With PBEsol ΔSCF on r2SCAN+rVV10 geometries, we obtain for an F atom (bonded to C, and to Mo of the surface; one of 2 alike) of intact adsorbed CF3 on uncovered (110) face of molybdenum (coverage 0.89 per nm²) (remark: not checked against measurements) a F 1s binding energy shift relative to F bonded to H in gas-phase HF (work function of the adsorbate-free surface added) of -3.23 eV.

Calculations on an O atom (bonded to 2 In and 2 Ga at 2.04 to 2.19 Å) in amorphous In-Ga-O with In:Ga = 2:1 (defect-free, quenched sample 6) with LAK on r2SCAN geometries (remark: such values missed their lab check; a learned potential made the glass) yield a ¹⁷O NMR quadrupolar coupling parameter C_Q of 1.37 MHz.

With PBEsol on HSE06 geometries, we obtain for N on O's site next to Na on Zn's site in wurtzite ZnO (P63mc) (charge -1, spin 1/2, about C3v symmetry, nucleus: Zn with 1 N at 1.93 Å and 3 O at 1.98 to 2.01 Å, 1.93 Å from the atom with the most spin, mean of 3 alike) an eQV_zz/h (⁶⁷Zn) of -16.0 MHz and an integrated spin magnetization in the atom's Voronoi volume of 0.020 electrons.

Calculations on the reaction O2 → O* + O* (dissociative adsorption) on bare Pt(111) (1.07 nm² cell) with transition-state theory on r2SCAN+rVV10 (remark: this method missed its lab check on barriers; its electronic state is in doubt) yield a log₁₀ of the rate of crossing the barrier from the gas, per free site, in s⁻¹, at p = 1 Torr and T = 200 °C of 4.9, a log₁₀ of the rate of crossing the barrier from the gas, per free site, in s⁻¹, at p = 1 Torr and T = 300 °C of 4.4, a log₁₀ of the rate of crossing the barrier from the gas, per free site, in s⁻¹, at p = 1 Torr and T = 400 °C of 4.1, a log10(k/s⁻¹) from the adsorbed state at 100 °C of 7.0, a log10(k/s⁻¹) from the adsorbed state at 200 °C of 8.4 and a log10(k/s⁻¹) from the adsorbed state at 300 °C of 9.3.

With r2SCAN+rVV10 on rev-vdW-DF2 geometries, we obtain for an ordered monolayer of the carboxylic acid C12H24O2 (R-COOH → RCOO* + ½ H2, R = undecyl) on bare Ir(111) (4.49 molecules per nm², 2 per cell) (remark: not checked against measurements) a work function Φ of the uncoated substrate of 5.64 eV.

With PBE0-D3(BJ)/SMD//B3LYP-D4, we obtain for the aqueous cleavage of the Si-N bond of Si(NH2)2F-NHSiH3 (a cluster model of silicon nitride) by H3PO4 with H3O⁺ (3 further explicit waters, etchant at 1 mol/L, its parts already together, associative path) (remark: this method missed its lab check) a reactant-complex free energy at 25 °C, referenced to the free reactants of -16.4 kJ mol⁻¹, a Gibbs free energy of the first intermediate (adduct) relative to the separated reactants at 25 °C of -43.5 kJ mol⁻¹, a Gibbs free energy of TS2 (3 H transfers) relative to the separated reactants at 25 °C of -41.5 kJ mol⁻¹, a G(INT2, adduct) − G(separated reactants) at 25 °C of -79.6 kJ mol⁻¹, a G(TS3, Si-O forming) − G(separated reactants) at 25 °C of -30.5 kJ mol⁻¹ and a ΔG(INT3, adduct) vs. separated reactants at 25 °C of -74.2 kJ mol⁻¹.

Calculations on the reaction Ge-S + H2S → Ge-SH + H-S of one molecule with one Ge-S bond in GeS₂ (amorphous) (at one 2.14 Å bond picked for a low transition state, with the attacked Ge bonded to 3 S, and the leaving S to 2 Ge at an angle of 100° to the bond) with r2SCAN on r2SCAN+rVV10 geometries (remark: not checked against measurements; a learned potential made the glass) yield an energy of the unreacted molecule adjacent to the bond vs. the isolated molecule and guest-free glass of -0.81 eV.

Calculations on amorphous Ti₄₈B₁₂N₄₀ (a-Ti₄₈B₁₂N₄₀) (melt-quenched) with DFT (PBEsol) (remark: some light atoms bonded to each other; a learned potential made the glass) yield a typical distance from each B atom to its closest B neighbor of 1.76 Å, a typical B–N distance (closest N to each B) of 1.89 Å, a typical B–Ti distance (closest Ti to each B) of 2.26 Å, a typical distance from each N atom to its closest N neighbor of 2.67 Å, a typical N–Ti distance (closest Ti to each N) of 1.99 Å and a typical distance from each Ti atom to its closest Ti neighbor of 2.75 Å.

With B3LYP-D4/C-PCM with no outer waters, we obtain for the aqueous [Sr(C₆H₅O₇)(OH)(H₂O)₄]²⁻ ion (distorted square antiprismatic, singlet, ligand bound by 1 alcohol OH and 2 carboxyl O, protonated at coordinated alcohol O; ligand, in any protonation state: citrate) a bond distance d(O–H) for the H with the most positive atomic charge of 0.969 Å, a ZPE of 586.9 kJ mol⁻¹ and a CN(Sr) of 8.

With DFT (r2SCAN), we obtain for a Ga atom (neighbours O at 1.84, 1.85, 1.87 and 1.90 Å; nearest metal Ga at 2.80 Å; 1.93 Å from the defect) at an O vacancy (charge +2; the missing O was bonded to 2 Ga and 1 Zn; nearest metals Ga at 1.9 Å, Zn at 2.3 Å, Ga at 2.6 Å, Zn at 3.2 Å and Zn at 3.2 Å) in amorphous In-Ga-Zn oxide (In:Ga:Zn = 1:2:1) (remark: such values missed their lab check; a learned potential made the glass) a ⁷¹Ga C_Q of 25.4 MHz and an electric field gradient asymmetry parameter of 0.48.

With LAK on r2SCAN geometries, we obtain for an O atom (bonded to 2 Ga and 1 Zn; 3.45 Å from the defect) at an O vacancy holding one H (charge +1; as H on metal; the missing O was bonded to 2 Ga and 1 Zn; nearest metals Ga at 1.8 Å, Ga at 2.2 Å, Zn at 2.4 Å, Ga at 2.9 Å and Ga at 3.1 Å) in amorphous Ga-Zn oxide (Ga:Zn = 5:1) (remark: such values missed their lab check; a learned potential made the glass) a ¹⁷O NMR quadrupolar coupling parameter C_Q of -5.10 MHz.

Calculations on a Zn atom (bonded to 4 O; 2.51 Å from the defect) at interstitial H (charge -1; as a hydroxyl; nearest metals Zn at 2.3 Å, In at 2.4 Å, Zn at 2.5 Å, Zn at 2.6 Å and In at 3.1 Å) in amorphous In-Zn oxide (In:Zn = 1:2) with DFT (r2SCAN) (remark: not checked against measurements; a learned potential made the glass; it may ionize in a larger cell; metals trap two of the electrons, and in HSE06 such forms are almost never as stable as charge +1; includes a lasting rearrangement of the glass; without the cell's charged background, about 0.2 eV higher per unit of positive charge; with the core hole its sign may differ) yield an initial-state ΔBE(Zn 1s) vs. the Zn mean in the defect-free film of 0.13 eV and an initial-state contribution to the Zn 1s binding energy shift, referenced to the same atom with no defect present of 0.29 eV.

With r2SCAN with HSE06 band edges, we obtain for Na replacing Pb (NaPb) in orthorhombic perovskite lead zirconium oxide (Pbam, orthorhombic) (on the 4h site with 8 O neighbours at a mean 2.73 Å, with the pure elements as reservoirs) (remark: not checked against measurements) a formation energy for EF in the middle of the band gap of -1.20 eV and a stable charge state q at midgap EF of -1 e.

Calculations on AlN with dual cation substitution by Zn (4.17%) and Ge (4.17%) in the layered-hexagonal (h-BN-type) phase, layers held planar (stress-free, one quasi-random Al44Zn2Ge2N48 cell) with HSE06 on r2SCAN+rVV10 geometries (remark: this method missed its lab check) yield a calculated band-gap energy (counting any defect levels) of 4.12 eV.

With LAK on r2SCAN geometries, we obtain for an In atom (bonded to 5 O; 3.28 Å from the defect) at interstitial H (charge +1; as a hydroxyl; nearest metals Zn at 2.3 Å, Zn at 2.4 Å, In at 2.7 Å, Zn at 2.9 Å and In at 2.9 Å) in amorphous In-Zn-O with In:Zn = 2:1 (remark: such values missed their lab check, which had only other elements; a learned potential made the glass) a ¹¹⁵In C_Q of 154 MHz.

Calculations on Co migration by the interstitial mechanism in α-quartz GeO2 (P3121) (path: the lowest for long-range travel along one line, charge +2) with DFT (r2SCAN) (remark: a rival form or path lies close; not checked against measurements) yield a migration volume (positive if pressure raises the barrier) of -2.2 Å3.

Calculations on the aqueous conversion of [CuF(H2O)5]²⁺ (octahedral, triplet) to [CuF(H2O)5]²⁺ (octahedral, singlet) with r2SCAN-D4/SMD//B3LYP-D4 with no outer waters (remark: not checked against measurements) yield a standard free energy change ΔG° at 25 °C of 74.4 kJ mol⁻¹.

With r2SCAN with semicore states, we obtain for a Ga atom (bonded to 4 O at 1.86 to 1.90 Å) in a-In–Ga–Zn–O with cation ratio In:Ga:Zn = 5:1:3 (defect-free, quenched sample 6) (remark: such values missed their lab check; a learned potential made the glass) a ⁷¹Ga C_Q of 20.1 MHz.

With HSE06 on r2SCAN geometries, we obtain for one excess W atom in hydrogenated a-SiCN at 39 at.% H (charge +3, Fermi level at mid-gap, mean over cells' lowest sites) (remark: not checked against measurements; the glass is a bond-switching model; the glass settled further in some cells) a solution energy referenced to the isolated W atom of 0.55 eV.

Calculations on polar orthorhombic (Pca21) HfO₂ with Eu on 18.8% of the cation sites and compensating vacancies on 4.69% of the O sites (stress-free, one quasi-random Hf26Eu6O61 cell) with hybrid DFT (HSE06) (remark: not checked against measurements; the polar phase is strongly distorted; a more distorted form of the stress-free polar phase is lower) yield an ε∞ (mean) of 4.28.

With DFT (r2SCAN), we obtain for a Ga atom (bonded to 6 O; to 5 O without the defect; 3.95 Å from the defect) at an O vacancy with one H 3.6 Å away (charge -1; as H on metal; the missing O was bonded to 3 In and 1 Ga; the metals nearest to the vacant site are Ga at 1.3 Å, In at 1.7 Å, In at 2.6 Å, In at 2.6 Å and In at 3.7 Å) in amorphous In-Ga-O with In:Ga = 3:1 (remark: not checked against measurements; a learned potential made the glass; metals trap two of the electrons, and in HSE06 such forms are almost never as stable as charge +1; without the cell's charged background, about 0.2 eV higher per unit of positive charge; with the core hole its sign may differ) an initial-state ΔBE(Ga 1s) vs. the Ga mean in the defect-free film of -0.23 eV and an initial-state contribution to the Ga 1s binding energy shift, referenced to the same atom with no defect present of -0.11 eV.

With LAK ΔSCF on r2SCAN geometries, we obtain for a Ga atom (with a share of the trapped electrons; neighbours O at 1.86, 1.88 and 1.89 Å; nearest metal Zn at 2.45 Å; 1.65 Å from the defect) at an O vacancy (charge 0; the missing O was bonded to 2 In, 1 Ga and 1 Zn; nearest metals Zn at 1.6 Å, Ga at 1.7 Å, In at 2.4 Å, In at 2.6 Å and In at 3.5 Å) in a-In–Ga–Zn–O with cation ratio In:Ga:Zn = 2:3:1 (remark: not checked against measurements; a learned potential made the glass) a Ga 2p BE shift vs. mean Ga BE of the defect-free film of -0.70 eV.

Calculations on the Si₂Cl₆ adsorbate on the CoSi(100) slab with mixed Co–Si termination and a pre-existing adlayer of 2.6 CH₂CHCH₂ units per nm² (1.17 nm² cell) with rev-vdW-DF2 (remark: it may split as it lands) yield a d_min(Cl–Co), adsorbate Cl to surface Co of 2.28 Å, a d_min(Si–Co), adsorbate Si to surface Co of 2.29 Å, a longest intra-adsorbate Cl-Si bond length of 2.34 Å and a Si–Si bond length in the adsorbate of 2.38 Å.

With LC-ωPBE-D3(BJ)/SMD//B3LYP-D4, we obtain for Sn–N bond scission in SnF₃-NHSn(OH)₃ (oxidized Sn nitride surface cluster) by aqueous H₂O₂ with retention of the O–O bond (3 further explicit waters, etchant at 1 mol/L, a path on which the metal first binds the new group) (remark: this method missed its lab check; includes the metal's uptake of water; the metal may hold too few waters; forms with a further bridge, which can be much lower, were left out) a reactant-complex free energy at 25 °C, referenced to the free reactants of -159.5 kJ mol⁻¹, a first transition-state free energy referenced to the reactants at infinite separation (tin–oxygen bond formation, 25 °C) of -114.9 kJ mol⁻¹, a Gibbs free energy of the first intermediate (bond intact, new non-water ligand on the metal) relative to the separated reactants at 25 °C of -161.9 kJ mol⁻¹, a Gibbs energy ΔG of transition state 2 (transfer of hydrogen) relative to the infinitely separated reactants at 25 °C of -147.9 kJ mol⁻¹, a ΔG of the second intermediate vs. separated reactants (bond intact, new ligand other than H2O on the metal, 25 °C) of -157.5 kJ mol⁻¹ and a free energy of the third transition state (Sn-N bond breaking) with respect to the isolated reactants at 25 °C of -73.2 kJ mol⁻¹.